{"compound": "third intermediate in the aqueous cleavage of the Si-N bond of SiF3-N(SiH3)2 (a cluster model of silicon nitride) by water (helped by acetic acid)", "system": "3 further explicit waters, etchant at 1 mol/L, associative path; at this point: adduct", "method": "ωB97M-V/SMD//B3LYP-D4", "Si-N Wiberg bond order (bond to the leaving group)": 0.42, "intrinsic atomic orbital charge on the central Si [e]": 1.99, "intrinsic atomic orbital charge on the leaving N [e]": -1.10, "Si-O Wiberg bond order (new bond)": 0.74}
{"compound": "intermediate 3 for the HF₂⁻-mediated scission of the Si–N bond in SiF₃–N(SiH₃)₂ (model cluster for SiNₓ) in water", "system": "2 further explicit waters, etchant at 1 mol/L, associative path; at this point: adduct", "method": "ωB97M-V/SMD//B3LYP-D4", "Si-N Wiberg bond order (bond to the leaving group)": 0.40, "intrinsic atomic orbital charge on the central Si [e]": 1.98, "intrinsic atomic orbital charge on the leaving N [e]": -1.10}